We ran HSE06 on the Zn_Si defect in zinc blende SiGe (alloy with ordered site occupancy, spin-only moment 1 μ_B at charge state -1, 0 μ_B at charge state -2) and found that its (−1/−2) level relative to the valence band maximum is 0.39 eV and its (−1/−2) level's depth below the conduction band minimum is 0.71 eV.
We ran r2SCAN+rVV10 on the reaction La-O-H* + GaMe3 → La-O-GaMe2* + CH4 (next cycle's ligand exchange; following O-H* + LaCp3 → O-La(C5H5)2* + CpH and then O-La(C5H5)2* + H2O → O-La(C5H5)(OH)* + CpH and then O-La(C5H5)(OH)* + H2O → O-La(OH)2* + CpH; the grafted La is bonded to two O and two OH of the surface) on α-cristobalite SiO₂(101) surface with 4.9 single silanol groups/nm² (1.63 nm² supercell) (remark: the starting surface has a lower form; charges from the smooth valence density) and found that its Bader charge Q_B (reacting O, TS) is -1.30 e, its Bader charge Q_B (reacting H, TS) is 0.43 e, its Bader charge Q_B (reacting Ga, TS) is 1.43 e and its Bader charge Q_B (reacting C, TS) is -0.34 e.
When W at the Cu/TiN coincidence phase boundary with (111) planes facing each other and N-terminated TiN (interfacial solute density of one atom per 0.66 nm², 4:3 surface cells in coincidence at 30°, TiN side strained by -2.4% and -2.4%) is calculated with r2SCAN (remark: not checked against measurements; an idealized interface, with no sites tried inside the TiN; the two sides sheared, so it depends on the coverage), the free-surface segregation energy of a solute from a substitutional site in bulk Cu to the Cu fracture surface (negative if bound) is 0.04 eV.
We ran HSE06 on the Zr_Hf–Si_Hf complex in monoclinic hafnium(IV) oxide (charge -1, spin 1/2, about C1 symmetry, nucleus: O with 3 Hf at 2.05 to 2.15 Å, 2.75 Å from the atom with the most spin) and found that its principal component of A(¹⁷O) with the smallest absolute value is -26.6 MHz, its intermediate-magnitude principal value of the ¹⁷O hyperfine tensor is -26.8 MHz, its principal component of A(¹⁷O) with the largest absolute value is -35.5 MHz and its core-polarisation term of the isotropic ¹⁷O HFCC is 1.66 MHz.